Formula & Symmetry & Theory & Result & measured \\
\hline
SrSiF$_6$ (strontium hexafluorosilicate) & P4/mnc, no. 128 & DFT (PBE) & volumetric mass density 2.73 g/cm^3; ΔE vs. competing phases -53 meV per atom; E$_{coh}$ per atom 5.14 eV/atom & - \\
Cs$_3$As (cesium arsenide) & P6$_3$/mmc, no. 194 & r2SCAN+rVV10 & volumetric mass density 4.20 g/cm^3; ΔE vs. competing phases 11 meV per atom; E$_{coh}$ per atom 1.80 eV/atom & - \\
Ba$_2$Er$_2$S$_2$Se$_3$ & Cmc2$_1$, no. 36 & DFT (PBE) & volumetric mass density 5.72 g/cm^3 & - \\
Li3BaCd & Fmm2 & DFT (r2SCAN) & volumetric mass density 3.18 g/cm^3; ΔE vs. competing phases 22 meV per atom; E$_{coh}$ per atom 1.69 eV/atom; N(E$_F$) 0.51 per eV per atom & - \\
Sr2SnGeO6 & R-3 & DFT (r2SCAN) & volumetric mass density 6.35 g/cm^3; ΔE vs. competing phases 45 meV per atom; E$_{coh}$ per atom 5.23 eV/atom & - \\
CdF$_6$Np & P2$_1$/m, no. 11 & DFT (r2SCAN) & volumetric mass density 7.67 g/cm^3; ΔE vs. competing phases -3 meV per atom; E$_{coh}$ per atom 4.78 eV/atom & - \\
CHfNTa & P4/mmm, no. 123 & DFT (r2SCAN) & volumetric mass density 14.08 g/cm^3; E$_{coh}$ per atom 7.92 eV/atom; N(E$_F$) 0.31 per eV per atom & - \\
C$_2$SSr$_2$ & Cmme, no. 67 & DFT (r2SCAN) & volumetric mass density 3.33 g/cm^3; ΔE vs. competing phases 32 meV per atom; E$_{coh}$ per atom 5.39 eV/atom & - \\
F$_5$Ni$_2$ & P$\bar{1}$, no. 2 & r2SCAN+U & volumetric mass density 4.67 g/cm^3; ΔE vs. competing phases 47 meV per atom & - \\
Tl$_3$VS$_4$ (thallium vanadium sulfide) & I$\bar{4}$3m, no. 217 & DFT (r2SCAN) & volumetric mass density 6.02 g/cm^3; ΔE vs. competing phases -90 meV per atom; E$_{coh}$ per atom 3.58 eV/atom & density = 6.22 g/cm³ (cubic, single crystal, 298 K) \\
HgTaS3 & Cmcm & DFT (r2SCAN) & volumetric mass density 7.73 g/cm^3; E$_{coh}$ per atom 4.13 eV/atom; N(E$_F$) 0.36 per eV per atom & - \\
HfO$_3$Tl$_2$ & Pnma, no. 62 & DFT (r2SCAN) & volumetric mass density 8.06 g/cm^3; ΔE vs. competing phases 52 meV per atom; E$_{coh}$ per atom 5.36 eV/atom & - \\